First-principles data

Calculations on the (100) surface of Na2AgAsS4 in I-4 (7.0 Å film) with DFT (LDA) yield a valence band maximum below the vacuum level of 6.08 eV. Calculations on a (010) film of Mg5CdS6 (about 11 Å thick ({110} on the underlying cubic axes)) with SG4 yield a valence band maximum below the vacuum level of 4.87 eV.